First-principles data

Within DFT-PBEsol, Ta2 cluster on Rh(111) (most stable flat-lying geometry) is found to have a minimum intra-cluster Ta-Ta bond length of 3.15 angstrom, a shortest distance to a surface Rh atom of 2.30 angstrom, a cluster net charge from Bader analysis of 1.86 e, a Hirshfeld-partitioned net spin moment on the supported cluster of 0.0 μB and an adhesion energy from a single-point free-cluster reference at the supported geometry (positive if bound) of 14.49 eV.